ClNiO3Sr2, film with its surfaces parallel to the (100) planes, thickness: approx. 8 Å; GGA-PBEsol; calculated electronic band gap 0.00 eV
(110)-oriented tetragonal Cu3PdPt2 surface in #123, 7.7 Å thick film; HSE; calculated electronic band gap 0.00 eV
Ba2GaSnAs in P21/m, (010) surface, 6.9 Å film; HSE; calculated electronic band gap 0.18 eV
(100)-oriented monoclinic Ag2GaZn8 surface in #12, 13.4 Å thick film; DFT-LDA; calculated electronic band gap 0.00 eV